First-principles data

Calculations on CuAg3Zn2Zr2Se8 (C2, no. 5) with DFT (PBEsol) yield an orientationally averaged effective hole mass (harmonic average) of 0.922 m₀, a median optical transition energy of 3.456 eV and a ΔH_mix relative to Cu2ZnZrSe4 (Fmm2) and Ag2ZnZrSe4 (Fmm2) of -2.074 meV atom⁻¹.

Calculations on a (100)-oriented Fe2Co2Al7 surface (C2/m, no. 12) (8.9 Å slab) with PET-OMat-S (machine-learned potential) yield a surface energy per unit area of 2.12 J m⁻².